formula & system & functional & mixing energy relative to isostructural HfSnSe4 and HfSnS4 sheets [meV per atom] \\
\hline
HfSnSeS3 & 2D sheet & PET-OMat-S (machine-learned potential) & 11.61 \\
HfSnSe2S2 & 2D sheet & PET-OMat-S (machine-learned potential) & 2.637 \\
Hf2Sn2Se5S3 & 2D sheet & DFT-PBE & -4.478 \\